DFT results

[PW6B95-D3(BJ)//ωB97X-D3(BJ)] gas-phase adduct of MoBr₄ with H₂O preceding oxidative addition to form MoH(OH)Br₄, triplet (remark: not checked against measurements): ΔH_298 with respect to the isolated reactants = -52.3 kJ/mol
[ωB97M-V//ωB97X-D3(BJ)] reactant adduct in the vapor-phase protolysis step GeH(OH)₃ + H₂O → Ge(OH)₄ + H₂, singlet (remark: not checked against measurements): ΔH_298 with respect to the isolated reactants = -32.1 kJ/mol